Calculated properties

BaRh2O6 (#162) by DFT (r2SCAN) => C44 29.77 GPa, polycrystalline Poisson's ratio ν (Hill average) 0.340, speed of sound (longitudinal, polycrystalline) 5.030 km s⁻¹, polycrystalline transverse sound velocity 2.476 km s⁻¹, Debye temperature derived from elastic moduli 337.9 K
Cd5HgSe4Te2 (P3m1) by DFT (PBEsol) => C44 11.85 GPa, polycrystalline Poisson's ratio ν (Hill average) 0.367, speed of sound (longitudinal, polycrystalline) 3.275 km s⁻¹, polycrystalline transverse sound velocity 1.502 km s⁻¹, Debye temperature derived from elastic moduli 161.8 K
InAl4P4As (R3m) by MACE-MPA-0 (machine-learned potential) => C44 33.83 GPa, polycrystalline Poisson's ratio ν (Hill average) 0.304, empirically predicted hardness H_V 5.948 GPa, speed of sound (longitudinal, polycrystalline) 6.679 km s⁻¹, polycrystalline transverse sound velocity 3.541 km s⁻¹, Debye temperature derived from elastic moduli 418.7 K
Pb2AsI (R-3m) by PET-OMAD-S (machine-learned potential) => C44 22.10 GPa, polycrystalline Poisson's ratio ν (Hill average) 0.318, speed of sound (longitudinal, polycrystalline) 2.623 km s⁻¹, polycrystalline transverse sound velocity 1.356 km s⁻¹, Debye temperature derived from elastic moduli 142.6 K
ordered Mg0.2Cd0.4Zn0.4Te (#160) by PET-MAD-S 1.6 (machine-learned potential) => C44 12.24 GPa, polycrystalline Poisson's ratio ν (Hill average) 0.328, speed of sound (longitudinal, polycrystalline) 3.411 km s⁻¹, polycrystalline transverse sound velocity 1.727 km s⁻¹, Debye temperature derived from elastic moduli 181.3 K
Fe3InSn2 (#191) by MACE-MPA-0 (machine-learned potential) (remark: not the ground state) => C44 40.94 GPa, polycrystalline Poisson's ratio ν (Hill average) 0.290, speed of sound (longitudinal, polycrystalline) 4.381 km s⁻¹, polycrystalline transverse sound velocity 2.384 km s⁻¹, Debye temperature derived from elastic moduli 301.7 K
NbTi2Mo5 (#139) by PET-OMAD-S (machine-learned potential) => C44 33.17 GPa, polycrystalline Poisson's ratio ν (Hill average) 0.390, speed of sound (longitudinal, polycrystalline) 5.379 km s⁻¹, polycrystalline transverse sound velocity 2.286 km s⁻¹, Debye temperature derived from elastic moduli 308.6 K
In2B5N6P (#160) by PET-MAD-S 1.6 (machine-learned potential) => C44 78.07 GPa, polycrystalline Poisson's ratio ν (Hill average) 0.397, speed of sound (longitudinal, polycrystalline) 7.303 km s⁻¹, polycrystalline transverse sound velocity 3.020 km s⁻¹, Debye temperature derived from elastic moduli 485.1 K